At the r2SCAN with spin–orbit coupling level, C13H12N4O (space group P-1, no. 2) shows a spin splitting of the valence band of 0.00 meV, a valence-band spin-splitting constant of 0.00 eV Å, a spin splitting of the conduction band of 0.00 meV and a spin-splitting parameter α of the conduction band of 0.00 eV Å.
According to DFT-r2SCAN, ScRhInAl4 (space group P4/mmm, no. 123) has a ħω_p of 4.68 eV, a Fermi velocity vF (rms) of 7.21 ×10⁵ m/s, a λ × ρ0 of 16.7 ×10⁻¹⁶ Ω m², an ωp,min of 3.66 eV, a plasma frequency along the direction where it is highest of 5.11 eV and a ρ0λ along the best axis of 14.2 ×10⁻¹⁶ Ω m².
According to DFT-r2SCAN, LaIn (space group P4/mmm, no. 123) has an Im ε_inter at ħω = 3 eV of 9.1 and an Im ε_inter at ħω = 5 eV of 7.3.
At the DFT-r2SCAN level, La2FeCoSi2 (space group P-4m2, no. 115) shows a color coordinate L* of 71, a CIELAB a* of 8, a CIELAB b* (+ yellow, − blue) of -2 and a chroma C* of 8.